Simulation summary

When the (010) surface of BaSrMgAsP (Cmc21, orthorhombic) (terminated by Ba over As, from the bulk band edges) is calculated with r²SCAN+rVV10, the IP is 3.07 eV. We ran DFT-r2SCAN on the (0001) surface of Mg3Nb6O11 (P-3m1) (ending in Mg over Mg and 3 O, from the bulk band edges) and found that its IP is 3.59 eV. When a Sn-on-Cd antisite defect (Sn(Cd)) in CaCdSn2Se4 (P2/m, monoclinic) (defect formation energy minimized over growth conditions) is calculated with r²SCAN+rVV10 with HSE06 band edges (remark: further charges may be stable), the formation energy in the +2 charge state with the Fermi level at the valence band maximum is 0.92 eV and the formation energy in the 0 charge state with the Fermi level at the valence band maximum is 0.23 eV. When a substitutional Sn impurity at the In site (Sn(In)) in ordered In0.75Al0.25As (P-43m, cubic) is calculated with DFT-HSE06 (remark: further charges may be stable), the (+/0) CTL above the VBM is 1.03 eV and the donor ionization energy (+/0) is 0.00 eV. When a native Be interstitial (Be(i)) in BeSeO3·H2O (P212121, orthorhombic) is calculated with r²SCAN with HSE06 band edges, the no. of unpaired electrons for defect charge +2 is 0.00, the no. of unpaired electrons for defect charge +1 is 1, the no. of unpaired electrons for defect charge 0 is 0.00, the no. of unpaired electrons for defect charge -1 is 1 and the no. of unpaired electrons for defect charge -2 is 0.00. We ran DFT-HSE06 on a substitutional P impurity at the Se site (P(Se)) in monoclinic indium monoselenide and found that its (+/-) CTL above the VBM is 0.38 eV and its (+/-) CTL below the CBM is 1.20 eV. When a substitutional Zr impurity at the Dy site (Zr(Dy)) in TlDySe2 (R-3m, rhombohedral) (defect formation energy minimized over growth conditions) is calculated with r²SCAN+rVV10 with HSE06 band edges, the formation energy ΔE_f with the Fermi level at the center of the bandgap is 0.44 eV. When the (100) surface of perovskite strontium hafnium sulfide (terminated by 2 S over Sr, from the bulk band edges) is calculated with DFT-r2SCAN, the CBM depth below vacuum is 4.58 eV. When interstitial H in IrPTe (Pbca) is calculated with DD-RSH-CAM, the (+/-) CTL above the VBM is 0.92 eV and the (+/-) CTL below the CBM is 0.42 eV. We ran DFT-r2SCAN on the neutral Cu vacancy (V(Cu)) in monoclinic Cu2SiS3 (under Cu-rich growth conditions, 4a site at x = 0, y = 0.25, z = 0.5) and found that its ΔE_f is 0.37 eV. We ran DFT-r2SCAN on the (101) surface of YCuOSe (P4/nmm, tetragonal) (terminated by Y over CuO, from the bulk band edges) and found that its IP is 3.18 eV. We ran DFT-HSE06 on B on Mg's site next to F on O's site in MgO (Fm-3m) (remark: B_Mg–F_O can rearrange into a lower defect; shallow levels aren't counted) and found that its maximum stable defect charge q is 2 e and its q_min (most negative stable charge) is -1 e. We ran DFT-HSE06 on a substitutional Nb impurity at the W site (Nb(W)) in ScWN3 (P21/m, monoclinic) and found that its (3+/-) CTL above the VBM is 0.78 eV and its (3+/-) CTL below the CBM is 1.81 eV. When a randomly mixed alloy of WxPt1−xSe2 (x = 0.95) (P63/mmc, hexagonal) is calculated with r²SCAN+rVV10, the volume is 20.9 Å³ per atom. We ran DFT-r2SCAN on the (100) surface of Y3Pd20P6 (Fm-3m, cubic) (terminated by 4 Pd over 4 Pd and P) and found that its work function Φ is 4.68 eV. We ran DFT-HSE06 on a vacancy of Ga next to a vacancy of O in beta-Ga2O3 (C2/m) (remark: v_Ga–v_O can rearrange into a lower defect; the host may rearrange around v_Ga(-2); v_Ga can rearrange into a lower defect) and found that its pair binding energy for (V(Ga)–V(O))⁰ formed from V(Ga)²⁻ + V(O)²⁺ (isolated defects minus complex) is 3.24 eV.